Calculated properties

crystal	space group	functional	result
antifluorite Li2Te	Fm-3m	r²SCAN	rms displacement along one axis at 0 K (Li) 0.097 Å; rms displacement along one axis at 0 K (Te) 0.042 Å
Co2ZnTe4	Fd-3m	r²SCAN	rms displacement along one axis at 0 K (Zn) 0.047 Å; rms displacement along one axis at 0 K (Co) 0.039 Å; rms displacement along one axis at 0 K (Te) 0.035 Å
PdZn2F6	P-31m	r²SCAN	rms displacement along one axis at 0 K (Zn) 0.043 Å; rms displacement along one axis at 0 K (Pd) 0.036 Å; rms displacement along one axis at 0 K (F) 0.063 Å
alpha-Zr	P6_3/mmc	r²SCAN	rms displacement along one axis at 0 K (Zr) 0.040 Å
ZnF3	R-3c	r²SCAN	rms displacement along one axis at 0 K (Zn) 0.040 Å; rms displacement along one axis at 0 K (F) 0.067 Å
InPt2Ti2Sb	I-42d	r²SCAN	rms displacement along one axis at 0 K (Ti) 0.041 Å; rms displacement along one axis at 0 K (Pt) 0.029 Å; rms displacement along one axis at 0 K (In) 0.034 Å; rms displacement along one axis at 0 K (Sb) 0.033 Å
KP4N7	Pnma	r²SCAN	rms displacement along one axis at 0 K (K) 0.062 Å; rms displacement along one axis at 0 K (P) 0.037 Å; rms displacement along one axis at 0 K (N) 0.053 Å
RbZn2HP2O8	P-1	r²SCAN	rms displacement along one axis at 0 K (Rb) 0.054 Å; rms displacement along one axis at 0 K (Zn) 0.046 Å; rms displacement along one axis at 0 K (H) 0.127 Å; rms displacement along one axis at 0 K (P) 0.045 Å; rms displacement along one axis at 0 K (O) 0.067 Å